Calculations on near-interface V_O, amorphous HfO2 on 1L WSe2 (2.0 Å into the amorphous HfO2 from interface 1) with TASK (remark: one site in one model; one charge is only metastable; the same calculation in HSE06 missed its lab check) yield a (+1/0) charge transition level above the VBM of monolayer WSe2 of 1.75 eV.